Calculated properties

compound & space group & theory & remark & net magnetization [μB/atom] \\
\hline
β-SrGe(PO4)2 & - & r2SCANh & - & 0.00 \\
NaPdP2 & No. 15 & DFT-r2SCAN & - & 0.00 \\
Ti3Ir2O10 & Cmmm & DFT-r2SCAN & the magnetic order is undecided & 0.01 \\
CaTbTl2 & No. 123 & BEEF-vdW & 4f moments left out & 0.00 \\